| Formula | Symmetry | System | Theory | Volume [Å³ per atom] |
|---|---|---|---|---|
| FeNiAs2 | Pmc2_1, orthorhombic | nonmagnetic calculation | r2SCAN | 13.4 |